With optB88-vdW//rev-vdW-DF2, we obtain for the reaction HCl* + O* → OH* + Cl* on Cu(111) (remark: not checked against measurements) an energy of reaction with all species adsorbed separately of -1.66 eV.
With CCSD(T) with measured sublimation enthalpies, we obtain for the reaction Mo(C6H6)2(g) + 4 O3(g) → Mo(s) + C6H6(g) + 6 CO2(g) + 3 H2(g) an enthalpy change of the reaction at 298 K of -33.04 eV.
With HSE06 + one-dimensional multiphonon theory, we obtain for substitutional Pd in Si (overall spin moment 0 μB when the defect charge is +2, 1 μB when it is +1) (remark: such values missed their lab check badly, and real capture can be far faster) a direct multiphonon-emission cross section for valence-band hole capture at 300 K, q = +1 of 2.1e-16 cm², a direct multiphonon-emission cross section for valence-band hole capture at 150 K, q = +1 of 6.9e-17 cm², a direct multiphonon-emission cross section for valence-band hole capture at 450 K, q = +1 of 3e-16 cm², a hole trapping coefficient at 300 K via direct multiphonon emission, trap charge state +1 prior to capture of 3.2e-09 cm³/s and a local Arrhenius activation energy of the cross-section for capturing a hole at charge +1, near 300 K of 0.03 eV.
Calculations on gaseous IrCp(CO)(PMe3)⁻ (doublet, anion of: carbonyl(cyclopentadienyl)(trimethylphosphine)iridium) with ωB97X-D3(BJ) (remark: the ion is at best metastable) yield a zero-point energy EZP of 5.577 eV.
With r2SCAN-D4//ωB97X-D3(BJ), we obtain for the exchange reaction AlF₃(g) + Al(CH₃)₂Cl(g) → AlClF₂(g) + Al(CH₃)₂F(g) (remark: not checked against measurements) a ΔH of reaction at 298 K of -0.6 kJ mol⁻¹.
Calculations on lone Sb atom on a substrate-free h-BN monolayer with a four-atom hole left by taking out one N and its three nearest neighbours with rev-vdW-DF2 on r2SCAN+rVV10 geometries (remark: not checked against measurements; the top is a crossing of two electronic states; assumes that the spin changes freely; leaving the opening costs more) yield a permeation barrier across the sheet, referenced to the landing site of 0.11 eV.
With HSE06, we obtain for Ni-doped polar orthorhombic Hf₀.₅Zr₀.₅O₂ (Pca2₁) with Ni on 9.38% of cation sites and charge-compensating vacancies on 4.69% of O sites (0 GPa, Zr₁₅Hf₁₄Ni₃O₆₁ quasirandom supercell, single configuration) (remark: not checked against measurements) a calculated energy gap (counting any defect levels) of 4.08 eV.
Calculations on a Zn atom (bonded to 4 O; 2.80 Å from the defect) at interstitial H (charge +1; as a hydroxyl; nearest metals Zn at 2.4 Å, Zn at 2.4 Å, Zn at 2.5 Å, Zn at 2.7 Å and Zn at 2.8 Å) in amorphous In-Ga-Zn-O (In:Ga:Zn = 1:1:4) with r2SCAN (remark: not checked against measurements; a learned potential made the glass; without the cell's charged background, about 0.2 eV higher per unit of positive charge; with the core hole its sign may differ) yield an initial-state contribution to the Zn 1s binding energy shift from the average over Zn atoms in the defect-free film of -0.31 eV and an initial-state Zn 1s core-level binding energy shift relative to the same atom in the defect-free structure of -0.13 eV.
With r2SCAN + T-matrix and Boltzmann transport, we obtain for a Ni interstitial in MgO (defect charge q = 0, n_def = 1 × 10^20 cm^-3, T = 300 K, RTA solution) (remark: this method missed its lab check; rough, as an atom is too loosely held to be harmonic) an upper cutoff frequency for 50% of the cumulative phonon thermal conductivity of 6.7 THz and a phonon MFP Λ at κ_cum/κL = 50% of 19 nm.
Calculations on the removal of one surface atom as HfBr4(g) on initially clean m-HfO₂(001) with 8.5 HBr/nm² adsorbed (rearranged structure) (1.05 nm² supercell) with HSE06//r2SCAN+rVV10 (remark: not checked against measurements; a rebuilt layer, which a real surface needn't reach; an upper bound) yield an E_rem, lowest value among the sites found, any ligands sourced from the surface of 0.84 eV.
With PBE0-D3(BJ) on r2SCAN+rVV10 geometries, we obtain for the reaction Si-N + NH3 → Si-NH2 + H-N of one molecule with one Si-N bond in amorphous Si3N4 (at one 1.84 Å bond picked as typical, with the attacked Si bonded to 4 N, and the leaving N to 3 Si at angles of 102° and 118° to the bond) (remark: a learned potential made the glass; the highest of 2 saddles; a higher saddle may lie on the way) a calculated supercell bandgap at the Γ point in the transition state of 4.90 eV.
With r2SCAN+rVV10//rev-vdW-DF2, we obtain for the reaction C2* → 2 C* on Rh(211) (remark: the same calculation in rev-vdW-DF2 missed its lab check; the slab's lower magnetic state isn't used) a forward activation barrier from the adsorbed reactant of 1.53 eV.
With r2SCAN on r2SCAN+rVV10 geometries, we obtain for an unsupported (001) nanosheet comprising 6 cationic layers of t-ZrO₂ (P42/nmc) (1 adsorbed HF per face per 26 Å² surface unit cell, indices based on a 3.6 × 3.6 × 5.2 Å unit cell) (remark: not checked against measurements) an E(parent bulk) − E(monoclinic P21/c bulk) of 79.8 meV per cation.
Calculations on the reaction between adsorbed Al(CH₃CH(CH₂)CH₃)2 and adsorbed TiF₄ yielding Al(CH₃CH(CH₂)CH₃)2F and TiF₃ adsorbates on aluminum-terminated Al₃Ti(110) with rev-vdW-DF2 (remark: the barrier may be too low, as DFT didn't follow the whole path) yield a Ti-F separation at the saddle point for the dissociating bond of 2.58 Å, an Al–F distance in the transition state, forming bond of 1.94 Å, a modulus of the imaginary harmonic frequency of the transition structure on a rigid slab of 11 cm-1, a net charge on the adsorbate at the saddle point (Bader partitioning) of -1.42 e and a ΔE_ZPE‡ for the forward reaction of -0.03 eV.
Calculations on the reaction NH3(g) + H* → NH2* + H2(g) (exchange with a surface group; the molecule's H atom bonds to the surface group's H atom, and the rest of the molecule stays on the surface) at a surface Al atom on otherwise bare AlN(10-10) (1.23 nm² supercell) with ωB97M-V//r2SCAN+rVV10 (remark: not checked against measurements; a higher saddle may lie on the way; the barrier may be largely the molecule's release from another site; the saddle covers only a later part of the step; the saddle may be that of another motion) yield an Ea from the adsorbed state of 1.04 eV, a transition state energy with respect to the isolated reactants of -1.01 eV, a reverse reaction barrier relative to the adsorbed product state of 0.03 eV and an energetic span δE, max(Ej − Ei) with state j after state i, desorption included of 1.29 eV.
Calculations on half-Heusler MgAuSn (F-43m) (r2SCAN structure) with HSE06 + Boltzmann transport with a constant mean free path (remark: not checked against measurements) yield a [ρ(B) − ρ(0)]/ρ(0) (orbital, B ⊥ J, mean of three axes, Bλ = 100 T nm) of 0.76 %, a [ρ(B) − ρ(0)]/ρ(0) (orbital, B ⊥ J, mean of three axes, Bλ = 1000 T nm) of 23 %, a longitudinal orbital magnetoresistance Δρ/ρ at Bℓ = 100 T nm, averaged over three axes of 0.92 % and a longitudinal orbital magnetoresistance Δρ/ρ at Bℓ = 1000 T nm, averaged over three axes of 20 %.
Calculations on a Ga atom (with a share of the trapped electrons; neighbours O at 1.87 and 2.03 Å; nearest metal Zn at 2.53 Å; 3.81 Å from the defect) at interstitial H (charge -1; as a hydroxyl; nearest metals Ga at 2.2 Å, Zn at 2.4 Å, In at 2.7 Å, Ga at 2.8 Å and Zn at 2.9 Å) in amorphous InGaZnO4 of low density (5.53 g/cm³) with LAK ΔSCF on r2SCAN geometries (remark: not checked against measurements; a learned potential made the glass; metals trap two of the electrons, and in HSE06 such forms are almost never as stable as charge +1; includes a lasting rearrangement of the glass; without the cell's charged background, about 0.2 eV higher per unit of positive charge) yield a Ga 2p chemical shift in binding energy, referenced to the average of all Ga sites in the defect-free film of 0.34 eV.
With scalar-relativistic CCSD(T), we obtain for the B–Pt pair (neutral atoms, isolated) (head-on impact, CM-frame energies, lowest electronic state obtained) (remark: not checked against measurements; lacks spin-orbit coupling, which matters here) a distance of closest approach at 1 eV of 1.326 Å, a distance of closest approach at 3 eV of 1.285 Å, a distance of closest approach at 10 eV of 1.185 Å, a distance of closest approach at 30 eV of 1.033 Å and a distance of closest approach at 100 eV of 0.828 Å.
With LDA, we obtain for polar orthorhombic (Pca21) Hf0.5Zr0.5O2 with Yb on 6.25% of the cation sites and compensating vacancies on 1.56% of the O sites (stress-free, one quasi-random Hf15Zr15Yb2O63 cell) an average clamped static dielectric constant of 22.6, a static dielectric constant along the long a axis at fixed strain of 19.8, a low-frequency dielectric constant along [010], clamped cell of 24.2 and a low-frequency dielectric constant along [001], the polar axis, at constant strain of 23.8.
Calculations on the reaction O-H* + Si(nPr)(OMe)3 → O-Si(nPr)(OMe)2* + MeOH (Si(nPr)(OMe)3 = trimethoxy(propyl)silane) on amorphous TiO₂ with 4.1×10¹⁴ OH/cm² (surface cell area 1.46 nm²) with r2SCAN+rVV10 (remark: one patch of a glass that a learned potential made) yield a length of the Si-O bond created by the reaction, measured in the product of 1.67 Å.
With r2SCAN+rVV10, we obtain for wurtzite GaN doped with 16.7% Sc on the cation sites ((0001) film, equibiaxial strain +3%, one SQS realization (Ga₄₀Sc₈N₄₈), lowest unconstrained path found for polarization switching in 48 f.u.) (remark: not checked against measurements) a ferroelectric switching barrier of 85.7 meV per formula unit.
With HSE06, we obtain for Ta on W's site in free-standing monolayer 2H-WS2 (remark: such sites, shapes and spins missed their lab check) a spin magnetic moment per supercell, charge state +1 of 0.0 μB, a shortest Ta–S interatomic distance at charge +1 of 2.41 Å, a Bader charge of the Ta atom in charge state +1 of 1.87 e, a spin magnetic moment per supercell, charge state 0 of 1 μB, a shortest Ta–S interatomic distance at charge 0 of 2.42 Å and a Bader charge of the Ta atom in charge state 0 of 1.87 e.
With DLPNO-CCSD(T)/CBS//B3LYP-D4 plus ωB97M-V/SMD solvation with no outer waters, we obtain for the aqueous equilibrium [MoO3(H3SiO4)]⁻ + H4SiO4 ⇌ [MoO2(H3SiO4)2(OH)]⁻ (ligand, in any protonation state: silicate) (remark: not checked against measurements, and ωB97M-V/SMD's mean absolute error on binding constants is 8.1 log units) a log K at 25 °C of -7.2.
With PBEsol ΔSCF on r2SCAN+rVV10 geometries, we obtain for a C atom (in a molecule with no bond to the surface; bonded to 3 H and C; one of 6 alike) of intact adsorbed 2,2,6,6-tetramethyl-3,5-heptanedione (enol) on OH-terminated α-cristobalite SiO₂(101) bearing 4.9 single Si–OH groups per square nanometer (coverage = 0.61/nm2) (remark: its lab check passed, but had no case like this) an EB(C 1s) (adsorbate-free surface E_vac = 0, calibrated to one experimental line) of 290.24 eV.
With PBEsol + defect scattering theory, we obtain for Fe on the Al site in tetragonal Al₂Cu (I4/mcm, No. 140) (remark: not checked against measurements) a Tr(Δρ0)/(3c) (c → 0) of 10.2 μΩ cm per at.%.
Calculations on Dy-doped polar orthorhombic HfO₂ (Pca2₁) with Dy on 12.5% of cation sites and charge-compensating vacancies on 3.12% of O sites (0 GPa, Hf₂₈Dy₄O₆₂ quasirandom supercell, single configuration) with HSE06 (remark: not checked against measurements) yield an average ion-clamped dielectric constant ε∞ of 4.30.
Calculations on gaseous Ta(NEt)I3⁺ (doublet, cation of: (ethylimido)triiodotantalum) with ωB97X-D3(BJ) yield a zero-point energy EZP of 1.937 eV.
Calculations on the Be–Co pair (neutral atoms, isolated) (head-on impact, CM-frame energies, lowest electronic state obtained) with scalar-relativistic Hartree-Fock (remark: not checked against measurements) yield a distance of closest approach at 10 eV of 1.216 Å, a distance of closest approach at 30 eV of 0.909 Å, a distance of closest approach at 100 eV of 0.659 Å, a distance of closest approach at 300 eV of 0.4641 Å, a distance of closest approach at 1000 eV of 0.2899 Å and a distance of closest approach at 3000 eV of 0.1751 Å.
With r2SCAN+rVV10, we obtain for Hf₀.₅Zr₀.₅O₂, tetragonal, S.G. P42/nmc, 6.25% of cation sites occupied by Ge (coherent with the (111) plane of the polar phase at 0% biaxial strain, in its own most stable orientation, one SQS supercell (Hf₁₅Zr₁₅Ge₂O₆₄)) a volume/cation of 33.25 Å³ and a (σxx + σyy)/2 with z along the plane normal, tensile positive of 0.0 GPa.
Calculations on polar orthorhombic (Pca21) Hf0.5Zr0.5O2 with Sc on 6.25% of the cation sites and compensating vacancies on 1.56% of the O sites ((111) film at +3% biaxial strain, one quasi-random Hf15Zr15Sc2O63 cell, single domain, axis 1 the long one and 3 along the polarization as counted from fluorite) with r2SCAN (remark: not checked against measurements) yield a C44 of 68 GPa, a C55 of 10 GPa and a C66 of 72 GPa.
With optB88-vdW//rev-vdW-DF2, we obtain for CH₃CCH/Mo₅Si₃(110) (Si-terminated) (remark: the same calculation in rev-vdW-DF2 missed its lab check) an adsorption energy (negative values indicate binding) of -2.61 eV and a ΔEf [CH₄(g)/H₂(g) reference] of 2.16 eV.
With r2SCAN, we obtain for an O atom (bonded to 4 In; 2.59 Å from the defect) at an O vacancy (charge +2; the missing O was bonded to 4 In; nearest metals In at 2.5 Å, In at 2.6 Å, In at 2.6 Å, In at 2.8 Å and In at 3.3 Å) in amorphous In2O3 (remark: not checked against measurements; a learned potential made the glass; without the cell's charged background, about 0.2 eV higher per unit of positive charge; with the core hole its sign may differ) an initial-state contribution to the O 1s binding energy shift from the average over O atoms in the defect-free film of 0.31 eV and an initial-state O 1s core-level binding energy shift relative to the same atom in the defect-free structure of 0.06 eV.